Calculated properties

With HSE06 hybrid DFT, we obtain for LiTaN2 (space group R-3m) a computed VBM–CBM gap of 2.09 eV.
Calculations on Li4(BH4)Cl3 (space group Cc) with r2SCAN meta-GGA yield a high-frequency dielectric constant ε∞ of 2.43, a lowest optical phonon frequency at Γ of 55 1/cm and a highest zone-centre vibrational frequency including the LO shift of 2484 1/cm.
With r²SCAN+rVV10, we obtain for TlYSe2 (space group R-3m) a cell volume per atom of 28.6 Å3/atom.
With r²SCAN+rVV10, we obtain for LiSiS (space group P-3m1) a calculated density of 2.01 g cm⁻³, an energy relative to competing phases of 98 meV/atom and a crystal binding energy relative to isolated atoms of 4.08 eV/atom.
With HSE06 hybrid DFT, we obtain for CsZrI2F5 (space group P2/m) a computed VBM–CBM gap of 2.53 eV.
Calculations on V3Rh (space group Pm-3n) with r2SCAN meta-GGA yield a formation energy per atom of -0.36 eV/atom.
With r2SCAN meta-GGA, we obtain for Pb2MgTeO6 (space group Fm-3m) a calculated density of 8.64 g cm⁻³, an energy relative to competing phases of 6 meV/atom and a crystal binding energy relative to isolated atoms of 4.28 eV/atom.
With r2SCAN meta-GGA, we obtain for In2WN4 (space group Fd-3m) a maximum phonon frequency ω_max at the Gamma point (no NAC) of 903 1/cm, a strongest IR peak wavenumber of 620 1/cm, a fraction of the total IR intensity in the strongest line of 78 %, a maximum IR mode intensity of 9651 km/mol per formula unit and a total IR intensity per unit volume of 136.99 km/mol per Å³.
With r²SCAN, static, by perturbation theory, we obtain for wurtzite lithium iodide a static second-harmonic d coefficient for like polarizations in the most favorable direction of 0.16 pm/V and a static powder SHG coefficient of 0.13 pm/V.
Calculations on BaSrNH (space group R-3m) with DD-r²SCANH with spin-orbit coupling yield a computed VBM–CBM gap of 3.19 eV.
Calculations on ZrGeSi (space group Cmcm) with r2SCAN meta-GGA yield a room-temperature resistivity of 20.5 uOhm cm.
With DFT (PBEsol), we obtain for PtSnGe (space group F-43m) a magnetization M of 0.00 μB per atom.